DFT results

TlNiO3 (thallium nickelate) in Pnma, (0 0 1) slab, 5.2 Å thick film | HISS | electron affinity χ: 5.7 eV
Cs2Ga2As2O, (110) slab, ≈8-Å-thick layer with the outermost Cs substituted by Rb, indices in the ordered crystal's lattice basis | DFT (PBEsol) | electron affinity χ: 2.1 eV
NiO2 (nickel dioxide) in P63mc, freestanding sheet, 4 monolayers | r2SCAN+D3(BJ) | electron affinity χ: 7.1 eV
Al6P5Sb in C2, (100) surface, 11.8 Å film | BEEF-vdW | electron affinity χ: 4.5 eV
ordered WS1.4Se0.6, tellurium dopant on a sulfur site (site 3 of 7) in a sheet, 1 of 14 replaced | TASK (remark: doubtful) | electron affinity χ: 3.4 eV
NaBC (11-20) surface in P63/mmc, 8.4 Å thick film | HISS | electron affinity χ: 1.2 eV
Ruddlesden-Popper Sr3Fe2O6 in I4/mmm, (101) surface, 3.7 Å film | AM05 (remark: not the ground state) | electron affinity χ: 3.0 eV
Cu2CdGeS4 (copper cadmium germanium sulfide) in I-42m, (1 0 0) slab, 5.5 Å thick film | r2SCAN meta-GGA | electron affinity χ: 4.6 eV
ordered Cd0.5Zn0.5S (0 1 0) surface in Pmc21, 13.8 Å thick film | HSE06 hybrid DFT | electron affinity χ: 3.7 eV
SnS2 (tin disulfide) in R-3m, freestanding sheet, layer number N = 1 | DFT-LDA | electron affinity χ: 5.5 eV; vs measured: SnS2 (P-3m1): electron affinity 4.24 eV
In2SbBi (1 1 0) surface in I-42d, 4.7 Å thick film | DFT-LDA | electron affinity χ: 3.7 eV
ZnGaAsS (11-20) surface in R3m, 17.6 Å thick film | HSE06 hybrid DFT | electron affinity χ: 3.5 eV
ordered Mg0.5Cd0.5S0.5Se0.5 (1 1 0) surface in P4/mmm, 8.2 Å thick film | HISS (remark: doubtful: this k-mesh is coarse for a metal) | electron affinity χ: 4.4 eV
Cd4SnS4Se (11-20) surface in R3m, 3.9 Å thick film | DFT-LDA | electron affinity χ: 3.9 eV
Mg3N2 (magnesium nitride) in R-3c, (11-20) slab, 8.1 Å thick film | PBEsol+D3(BJ) | electron affinity χ: 2.5 eV
Ca3InN3 (0001) surface in P63/m, 7.5 Å thick film | HSE06 hybrid DFT | electron affinity χ: 2.7 eV
SnSSe in C2/m, freestanding sheet, layer number N = 1 | rVV10 | electron affinity χ: 5.6 eV
CsH2I (1 0 0) surface in Pmmn, 10.8 Å thick film | r2SCAN meta-GGA | electron affinity χ: 0.8 eV
AcZnAsO in P4/nmm, (100) surface, 8.3 Å film | TASK | electron affinity χ: 1.5 eV
Mg2SeI2, freestanding sheet | r2SCAN meta-GGA | electron affinity χ: 3.3 eV
MgZn3O4 in I4/mmm, (100) surface, 8.5 Å film | r2SCAN meta-GGA | electron affinity χ: 3.3 eV
SiAsS, freestanding sheet | HSE12s | electron affinity χ: 3.6 eV
NaAgF2 (1 0 0) surface in C2/m, 13.6 Å thick film | r2SCAN meta-GGA | electron affinity χ: 3.7 eV
BaTlAs in P3m1, (11-20) surface, 11.5 Å film | DFT-LDA | electron affinity χ: 3.2 eV
Ba4SbBiO (1 0 0) surface in I4mm, 5.2 Å thick film | r2SCAN+D4 | electron affinity χ: 1.3 eV
ordered In0.5Ga0.5F3 (11-20) surface in R-3, 5.2 Å thick film | r2SCAN meta-GGA | electron affinity χ: 5.6 eV
Rb2NiCl5 in I4mm, (100) surface, 7.0 Å film | r2SCAN meta-GGA | electron affinity χ: 5.9 eV
CdSiPAs (0 1 0) surface in Cc, 12.2 Å thick film | DFT (PBEsol) | electron affinity χ: 4.4 eV
Pb5STe4 in C2/m, (010) surface, 9.0 Å film | rev-vdW-DF2 | electron affinity χ: 3.8 eV
LiAuP2 (0 1 0) surface in C2/m, 4.8 Å thick film | HSE06 hybrid DFT | electron affinity χ: 3.1 eV
Mn2TiS4 in Cm, (010) surface, 4.8 Å film | r2SCAN meta-GGA (remark: doubtful) | electron affinity χ: 5.3 eV
ZrRhAs (1 1 0) surface in F-43m, 4.3 Å thick film | DFT (PBEsol) | electron affinity χ: 3.6 eV